Simulation summary

An O atom (bonded to 1 In, 1 Ga and 1 Zn; 3.18 Å from the defect) at an O vacancy (charge 0; the missing O was bonded to 2 In and 1 Ga; nearest metals Ga at 1.6 Å, In at 1.8 Å, In at 2.4 Å, Ga at 3.4 Å and In at 3.6 Å) in low-density amorphous structure of InGaZnO4 at 4.75 grams per cubic centimetre was studied in HSE06 on r²SCAN geometries (remark: such values missed their lab check; a learned potential made the glass), where its ¹⁷O quadrupole coupling constant (C_Q) equals 5.19 MHz. Within HSE06 + Boltzmann transport with a constant mean free path, Rh2Ga9 in P21/c (r2SCAN structure, axes b < a < c) (remark: the same calculation in r2SCAN missed its lab check) is found to have a 295 K Hall concentration (unsigned, from the mean Hall coefficient) of 3.04 ×10²² cm⁻³ and a Hall mobility per nanometre of carrier mean free path (T = 295 K) of 0.744 cm²/Vs. Within ωB97X-D3(BJ), the transition state for the gas-phase silylation reaction AlF3 + SiH2Cl2 → Al(SiHCl2)F2 + HF (singlet path) is found to have a bond-forming H···F distance of 1.03 Å and a Mayer bond order (MBO) of the H–F bond being formed of 0.66. Within PBEsol + Boltzmann transport with a constant mean free path, Y3Ni4B4C3 in I4/mmm (r2SCAN structure) (remark: not checked against measurements) is found to have an orbital magnetoresistance with the field perpendicular to the current (three-axis average, field × mean free path = 100 T nm) of 3.9 %, an orbital magnetoresistance with the field perpendicular to the current (three-axis average, field × mean free path = 1000 T nm) of 80 %, a relative resistivity change from orbital motion in a longitudinal magnetic field, averaged over three axes at Bℓ = 100 T nm of 1.7 % and a relative resistivity change from orbital motion in a longitudinal magnetic field, averaged over three axes at Bℓ = 1000 T nm of 20 %.